DFT results

## LuCuGe (P6_3/mmc, no. 194)
DFT (r2SCAN) results
cell volume per atom: 17.9 Å3/atom

## CaMgLa2 (Pmm2, no. 25)
DFT (LDA) results
cell volume per atom: 30.6 Å3/atom

## Ta2Nb3C2N3 (P-6m2, no. 187), at the lattice parameters of Ta2Mo3C2N3
r2SCAN+D3(BJ) results
density of states within about 0.2 eV of the Fermi energy: 0.374 states/eV per atom

## LaTeSe2O (P4/nmm)
SevenNet-l3i5 (machine-learned potential) results
ΔE_f: -1.58 eV atom⁻¹